1. LaAu₂Si₂ in No. 129: HSE06 E_form -0.66 eV per atom
2. In₅GaSb₆ in No. 156: r2SCAN E_form -0.22 eV per atom